Simulation summary

## [CoCl2(H2O)4] in water, octahedral, spin multiplicity 4
B3LYP-D4/C-PCM with 12 explicit outer waters results
av. Co–Cl bond distance: 2.563 Å
average Co–Ow bond distance: 2.119 Å
count of donated hydrogen bonds to outer-sphere water: 8
count of accepted hydrogen bonds from outer-sphere water: 8

## CoCl6³⁻ ion in water solution, singlet octahedral complex
B3LYP-D4/C-PCM with 12 explicit outer waters results
remark: a closed shell was kept, though an open one is lower; a species often fell apart among outer waters
av. Co–Cl bond distance: 2.316 Å
count of donated hydrogen bonds to outer-sphere water: 0.00
count of accepted hydrogen bonds from outer-sphere water: 12

## [CoCl(H2O)5]²⁺(aq), singlet octahedral complex
B3LYP-D4/C-PCM with 12 explicit outer waters results
av. Co–Cl bond distance: 2.262 Å
average Co–Ow bond distance: 1.925 Å
count of donated hydrogen bonds to outer-sphere water: 9
count of accepted hydrogen bonds from outer-sphere water: 1

## aqueous [CoCl2(H2O)4]⁺, octahedral, singlet
B3LYP-D4/C-PCM with 12 explicit outer waters results
av. Co–Cl bond distance: 2.277 Å
average Co–Ow bond distance: 1.933 Å
count of donated hydrogen bonds to outer-sphere water: 8
count of accepted hydrogen bonds from outer-sphere water: 1